crystal  functional  total energy change from the initial state [eV]
SiC: 4H-SiC with 2 C, 1 F and 1 N added, in charge state +1, structure abe9fe  Ours   (PBEsol)  -5.75
Si: the Si(001) surface with 1 Br, 1 P and 1 Si added, structure b4aabc  Ours   (PBEsol)  -1.29
SiO2: α-quartz with 1 B, 2 O and 1 H added, structure f4c23f  Ours   (PBEsol)  -0.13
GaN: the GaN(10−10) surface with 1 Mg and 1 O added, structure 42d90c  Ours   (PBEsol)  0.85
HfO2: monoclinic HfO2 with 1 Al and 1 N added, and 1 Hf and 2 O removed, in charge state −2, structure 3550cd  r²SCAN  -0.13
structure 378950 of the −2 charged defect created in MgO by removal of 1 Mg and incorporation of 2 B and 1 C  Ours   (PBEsol)  -0.20
Al2O3: α-Al2O3 with 1 Hf added, and 1 Al and 2 O removed, in charge state +1, structure dbd3cf  r²SCAN  -0.32
InP: the InP(110) surface with 2 O and 4 H added, and 1 P removed, structure 43e5e0  r²SCAN  -2.53